Ag₄CuIn [P3m1, #156] by PBEsol -> DOS near EF (about ±0.4 eV) 0.280 states/eV per atom
CeZn₂Al₂ [I4/mmm, #139] by PBEsol -> DOS near EF (about ±0.4 eV) 2.072 states/eV per atom, electron spin polarization in an energy window around EF 49.54 %, largest atomic spin magnetic moment 0.594 Bohr magnetons
AgAuSn [F-43m], neutral Ag vacancy, 24-atom cell by mBEEF -> DOS near EF (about ±0.4 eV) 0.393 states/eV per atom
Ca₂CoSn₈ [P4/mmm, #123], neutral missing Sn atom (site 2 of 3), supercell of 33 atoms by HSE06 -> DOS near EF (about ±0.4 eV) 0.383 states/eV per atom
Ni₂AuIn₂ [P3m1, #156], neutral missing Ni atom (next to 4 Au, 4 In and 3 Ni), supercell of 30 atoms by HSE06 -> DOS near EF (about ±0.4 eV) 0.401 states/eV per atom
Sc₄Ru₃Co [I4/mmm, #139], neutral missing Sc atom, supercell of 32 atoms by PBEsol -> DOS near EF (about ±0.4 eV) 1.023 states/eV per atom
ZrNbSn [I4/mmm, #139], Pb dopant on a Sn site, 1 in every 10 substituted by optB88-vdW -> DOS near EF (about ±0.4 eV) 0.599 states/eV per atom
La₂Cu₃Si [P6₃/mmc, #194], neutral missing Si atom, supercell of 36 atoms by PBEsol -> DOS near EF (about ±0.4 eV) 0.488 states/eV per atom
C15 NbCr₂ [Fd3̄m, #227], Cd dopant on a Cr site, 1 in every 16 substituted by PBEsol -> DOS near EF (about ±0.4 eV) 0.994 states/eV per atom
ZrIrAs [P31m, #157] by r2SCAN+rVV10 (remark: doubtful: the average over energy may be far from the value at the Fermi level itself, and can even change the other way) -> DOS near EF (about ±0.4 eV) 0.559 states/eV per atom
MgScNiCu [F4̄3m, #216], neutral Ni-on-Mg antisite defect, supercell of 32 atoms by PBEsol -> DOS near EF (about ±0.4 eV) 0.677 states/eV per atom
Cu₄Zn₃ [I4/mmm, #139], neutral Cu-on-Zn antisite defect (next to 10 Cu and 4 Zn), supercell of 35 atoms by HSE06 -> DOS near EF (about ±0.4 eV) 0.224 states/eV per atom